| Formula | Symmetry | System | Functional | Remark | Result | experiment |
|---|---|---|---|---|---|---|
| Mo3Se3S2Te | P1 | with the lattice vectors of Hf3Se3S2Te | r²SCAN+rVV10 | - | minimum optical phonon frequency ω_min at the Γ point (imaginary modes negative) 37.58 cm⁻¹ | - |
| SrIrAl4Si2 | P4/mmm | - | DFT (r2SCAN) | - | N(E) within ~0.2 eV of E_F 0.210 states/eV per atom | - |
| SnCu2Te3 | Imm2 | - | DFT (PBEsol) | without LO-TO splitting | highest optical phonon frequency at Γ 184 cm⁻¹ | - |
| SiC (carborundum) | Imm2 | - | DFT (PBEsol) | - | D_calc 2.874 g cm⁻³; mean NN distance 1.732 Å; lattice parameter a 3.158 Å; unit cell dimension b 10.68 Å; c lattice constant 5.496 Å; mean distance between the C site and its first-shell neighbors 2.433 Å | SiC (P63mc): density 3.217 g/cm³ (green abrasive grain, 99.5% SiC) |